{"formula": "Al3Ni2", "sg": "P-3m1, no. 164", "case": "free-standing (10-10) slab, 1.11 nm thick,, 10-layer slab, Al-terminated on both sides", "xc": "RPBE on rescaled r2SCAN geometries", "N(E_F) [states/(eV atom)]": 0.277}
{"formula": "dicobalt silicide", "sg": "Pnma, no. 62", "case": "site-exchange disorder, degree of long-range order 0.74 on a scale from 0 (random) to 1 (ordered), ferromagnetic initial guess", "xc": "DFT-PBEsol", "remark": "any ferromagnetism of this host is weak, and may not be real", "N(E_F) [states/(eV atom)]": 0.82, "ΔE per atom with respect to the ideal crystal [eV per atom]": 0.135}
{"formula": "RuAl", "sg": "Pm-3m", "case": "randomly placed Nb atoms on Al sites, 6.1 per 100 lattice sites, or 12% of the Al sites", "xc": "LDA on PBEsol geometries", "N(E_F) [states/(eV atom)]": 0.74}
{"formula": "OsSi", "sg": "Pm-3m", "case": "free-standing 0.47 nm diameter [100] nanowire, 4 atoms per repeat, as Os2Si2", "xc": "RPBE on rescaled r2SCAN geometries", "remark": "run without spin, though it may be magnetic", "N(E_F) [states/(eV atom)]": 0.894}
{"formula": "amorphous Ni72Al18O10", "case": "melt-quenched, begun with parallel moments", "xc": "r2SCAN on PBEsol geometries", "remark": "its elements have begun to separate, so it may depend on the cell's size; this functional tends to overestimate metals' moments; a learned potential made the glass", "DOS at the Fermi level [states/(eV atom)]": 0.86}
{"formula": "nickel monoaluminide", "sg": "Pm-3m, no. 221", "case": "tantalum atoms randomly occupying aluminum lattice sites, defect concentration 6% on the Al sublattice, 2.8 per 100 sites overall, FM starting configuration", "xc": "LDA on PBEsol geometries", "N(E_F) [states/(eV atom)]": 0.39}
{"formula": "Al3Cu2", "sg": "P-3m1, no. 164", "case": "freestanding 0.61-nm-diameter nanowire oriented along the [0001] direction, modeled as a periodic Al6Cu4 cell of 10 atoms", "xc": "PBEsol on rescaled r2SCAN geometries", "remark": "partly reconstructed from the ideal cut", "broadened density of states at the Fermi level (E_F in the band gap) [states/(eV atom)]": 0.0236}
{"formula": "AuAl2", "sg": "Fm-3m", "case": "free-standing 0.48 nm diameter [100] nanowire, 6 atoms per repeat, as Al4Au2", "xc": "DFT (r2SCAN)", "remark": "another spin state competes", "N(E_F) [states/(eV atom)]": 0.471}